DFT results

crystal  functional  remark  work of separation [J m-2]
the Σ17 (530)[001] symmetric tilt grain boundary in fcc Rh  GGA-PBEsol  not checked against measurements  4.29